Calculated properties

| Formula | Space group | Case | Theory | Remark | Result |
|---|---|---|---|---|---|
| rhombohedral C2K2O6Sr | R-3m | - | HSE06 | - | calculated E_g^dir 5.79 eV |
| orthorhombic Ca2F6LiNa | Cmc21 | - | r2SCAN | - | average volume per atom 13.3 A^3/atom |
| orthorhombic BaCe2N5V | Immm | - | r2SCAN | - | shear modulus G 83 GPa; elastic modulus (E) 214 GPa |
| orthorhombic K2NiP2 | Cmcm | start: r²SCAN | GW (G₀W₀@r²SCAN) | - | calculated bandgap 0.82 eV |
| NaPtPb | P4/nmm | - | r2SCAN | - | net magnetization 0.00 Bohr magnetons per atom |
| tetragonal MgN2O6 | I-42d | - | PBE | - | average volume per atom 15.5 A^3/atom |
| monoclinic CrMnO4 | P2/c | - | r²SCANh | - | calculated bandgap 1.39 eV |
| orthorhombic CrN2Ti | Imm2 | - | PBE | - | K_0 303 GPa |
| monoclinic Cl6CuK2Na | P21/c | - | r²SCAN+rVV10 | - | formation enthalpy -1.59 eV/atom |
| RbLi2Br3 | Cc | - | r²SCAN+rVV10 | - | net magnetization 0.00 Bohr magnetons per atom |
| Cs2BeAs2 | C2/c | - | HSEsol | - | calculated E_g^dir 2.19 eV; volumetric mass density 4.47 g/cm^3; energy relative to the most stable decomposition products 130 meV per atom |
| WReSiN3 | P-3m1 | - | r2SCAN | - | volumetric mass density 11.38 g/cm^3; cohesive energy 6.43 eV/atom; Fermi-level density of states 0.19 per eV per atom |
| trigonal Ba3O9SrTa2 | P321 | - | r2SCAN | - | K_0 109 GPa |
| Fe3CoSi4 | R3 | no spin | r2SCAN | - | volumetric mass density 6.60 g/cm^3; cohesive energy 4.97 eV/atom; Fermi-level density of states 0.979 per eV per atom |
| tetragonal Pt2Sb | I4/mcm | - | r2SCAN | - | formation enthalpy -0.20 eV/atom |
| monoclinic Au2Cs3CuSb2 | C2/m | - | r2SCAN | - | net magnetization 0.00 Bohr magnetons per atom |
| cubic FeLiO2 | Fd-3m | - | r2SCAN | - | average volume per atom 9.1 A^3/atom |
| monoclinic NaSbTe2 | C2/c | - | r2SCAN | - | net magnetization 0.00 Bohr magnetons per atom |
| monoclinic GaLa2O6Sc | P21/c | - | r²SCANh | - | calculated E_g^dir 5.87 eV; volumetric mass density 6.50 g/cm^3 |
| CsZnMoF6 | Imma | - | r²SCAN+U | the magnetic order is undecided | net magnetization 0.33 Bohr magnetons per atom |
| Ni3InGaSe2 | R-3m | - | r2SCAN | - | volumetric mass density 7.66 g/cm^3; energy relative to the most stable decomposition products 120 meV per atom; cohesive energy 3.81 eV/atom; Fermi-level density of states 0.44 per eV per atom |
| hexagonal Ca10O25P6 | P-6 | - | r2SCAN | - | formation enthalpy -3.14 eV/atom |
| Ba2HgCdTe4 | I-42m | - | r2SCAN | - | formation enthalpy -1.20 eV/atom |
| monoclinic Co2LiO3 | C2/m | - | r²SCAN+U | - | average volume per atom 8.6 A^3/atom |
| cubic perovskite AgCoF3 | - | start: HSE06 | G₀W₀@HSE06 | - | G0W0 quasiparticle band gap with an HSE06 starting point 3.61 eV; minimum spin-conserving direct band gap (HSE06+G0W0) 3.65 eV; CBM exchange splitting (G0W0, HSE06 starting point) 0.00 eV; valence band edge spin splitting (HSE06+G0W0) 0.00 eV |
| tetragonal Ni2O4Zn | I41/amd | - | r2SCAN | - | volumetric mass density 5.98 g/cm^3; energy relative to the most stable decomposition products -32 meV per atom; cohesive energy 4.44 eV/atom; Fermi-level density of states 0.10 per eV per atom |
| Li2Rh3B2 | Pbam | - | r2SCAN | - | net magnetization 0.00 Bohr magnetons per atom |
| cubic GaLi2Mg | F-43m | - | r2SCAN | - | average volume per atom 17.1 A^3/atom |
| orthorhombic Cu4Te4Ti | Amm2 | - | r2SCAN | - | formation enthalpy -0.24 eV/atom |
| rhombohedral Br6MnTh | R3 | - | r²SCAN+U+rVV10 | - | volumetric mass density 4.81 g/cm^3; energy relative to the most stable decomposition products 43 meV per atom |
| rhombohedral AgIrO2 | R-3m | - | vdW-DF3-opt2 | - | formation enthalpy -0.46 eV/atom |
| cubic Cs2F6Th | Fm-3m | - | r2SCAN | - | average volume per atom 24.2 A^3/atom |